Calculated properties

Crystal & System & Theory & Remark & Result \\
\hline
interstitial H in amorphous In-W oxide (In:W = 5:1) & 165-atom sample no. 1, Fermi level at the conduction band minimum, against ½H2 & r²SCAN & a learned potential made the glass; not checked against measurements & formation energy of the most favorable site in the +1 charge state -1.14 eV; formation energy at the energetically preferred site for net charge -1, taking only the hydride form for the -1 state 0.56 eV \\
interstitial H in non-crystalline Sn-Zn oxide of metal ratio Sn:Zn = 1:2 & model 2 (154 atoms/cell), Fermi level at E$_C$, reservoir ½H$_2$ & HSE06 (relaxed in HSE06) & a learned potential made the glass; not checked against measurements; corrected for the glass's own relaxation & formation energy of the most favorable site in the +1 charge state -1.20 eV \\
interstitial H in amorphous In2O3 (in cells of 150 atoms) & model 4 (150 atoms/cell), Fermi level at E$_C$, reservoir ½H$_2$ & HSE06 (relaxed in HSE06) & a learned potential made the glass; not checked against measurements & formation energy of the most favorable site in the +1 charge state -1.73 eV; formation energy at the energetically preferred site for net charge -1, taking only the hydride form for the -1 state 1.33 eV \\